At the PET-OMAD-S+D3(BJ) (machine-learned potential) level, β-cristobalite silicon dioxide (I-42d) (-1% biaxial strain in the (001) plane) shows an energy difference ΔE with respect to the unstrained lattice of 0.343 meV atom⁻¹ and a mean biaxial stress (tension positive) of -0.390 GPa.
According to GFN1-xTB (tight binding), PtS (P42/mmc) (-4.5% biaxial strain in the (001) plane, other dimensions held) (remark: doubtful: it relaxed to a cell whose proportions differ from the given one's by over 8%) has an energy difference ΔE with respect to the unstrained lattice of 62.66 meV atom⁻¹ and a mean biaxial stress (tension positive) of -13.24 GPa.